Ti₂W₃CN₄ (P3m1, trigonal) was studied in WC, where its density of electronic states g(E) within roughly 0.2 eV on either side of the Fermi level equals 0.402 states/eV per atom.
Within hybrid DFT (HSE06), TiTaNb₆ (Amm2, orthorhombic) is found to have a density of electronic states g(E) within roughly 0.2 eV on either side of the Fermi level of 1.062 states/eV per atom.
TiPt₄Al₃ (P4/mmm, tetragonal) was studied in HSEsol, where its density of electronic states g(E) within roughly 0.2 eV on either side of the Fermi level equals 0.363 states/eV per atom.
NbNiAl₂ (Pmmn, orthorhombic) was studied in hybrid DFT (HSE06), where its density of electronic states g(E) within roughly 0.2 eV on either side of the Fermi level equals 0.385 states/eV per atom.
Within DFT (LDA), LuIr₂Al₃ (P6/mmm, hexagonal) is found to have a density of electronic states g(E) within roughly 0.2 eV on either side of the Fermi level of 0.557 states/eV per atom.
Within DFT (r2SCAN), Al2Sn2Se3S (Fmm2) is found to have a density of electronic states g(E) within roughly 0.2 eV on either side of the Fermi level of 0.258 states/eV per atom.
Within hybrid DFT (HSE06), TaRhNi₄ (F-43m, cubic) is found to have a density of electronic states g(E) within roughly 0.2 eV on either side of the Fermi level of 0.624 states/eV per atom.
Cu3Au-type NbIr₃ (+3% uniaxial strain along [110], other dimensions held) was studied in DFT (r2SCAN), where its density of electronic states g(E) within roughly 0.2 eV on either side of the Fermi level equals 0.365 states/eV per atom, its mean magnitude of the group velocity on the Fermi surface equals 6.314 10⁵ m/s, its E_strained − E_unstrained equals 24.99 meV/atom and its uniaxial stress σ (positive in tension) equals 17.12 GPa.
Within DFT (r2SCAN), HfPd5 (Cmmm) is found to have a density of electronic states g(E) within roughly 0.2 eV on either side of the Fermi level of 0.358 states/eV per atom.
Co2Si (Fm-3m) was studied in MS-B86bl, where its density of electronic states g(E) within roughly 0.2 eV on either side of the Fermi level equals 1.226 states/eV per atom, its mean magnitude of the group velocity on the Fermi surface equals 3.520 10⁵ m/s and its largest local spin magnetic moment μ_spin equals 0.001 μ_B.
CGe2 (I41/amd) was studied in vdW-DF-C09, where its density of electronic states g(E) within roughly 0.2 eV on either side of the Fermi level equals 0.108 states/eV per atom.
Ra2ZnSeO6 (Fm-3m) (on the lattice of Ra2ZnTeO6) was studied in DFT (LDA), where its density of electronic states g(E) within roughly 0.2 eV on either side of the Fermi level equals 0.492 states/eV per atom.